DFT results

- hafnium(IV) oxide(100) surface in P42/nmc, 5.3 Å film: PBE0@PBE E_vac − E_VBM 6.0 eV
- Hf2MgO5(001) surface in Cmcm, 15.5 Å film: PBEsol E_vac − E_VBM 5.4 eV